(10-12) hexagonal Hf2Co3Ga surface [No. 194]; RPBE; N adsorption energy (RPBE): -1.15 eV
(103) tetragonal LaNi2P2 surface [No. 139], non-spin-polarized; r2SCAN; surface energy γ: 0.9 J/m^2